Computed values

SiH2I2 adsorbed on Ir(111), with a quarter layer of O in fcc hollows (2×2), coverage 0.98 per nm², intact | r2SCAN+rVV10 (remark: at best metastable, as a reacted form is lower in r2SCAN+rVV10) | shortest I-Ir bond length between adsorbate and surface 2.65 Å | shortest Si-O bond length between adsorbate and surface 1.81 Å | largest I-Si bond length change, adsorbed minus free molecule 0.234 Å | largest Si-H bond length change, adsorbed minus free molecule 0.004 Å